First-principles data

PBEsol+SOC run on SrNi2F6 (#162) finished: largest single-site spin moment (m_max) = 1.666 μB, largest single-atom μ_orb (magnitude) = 0.159 μB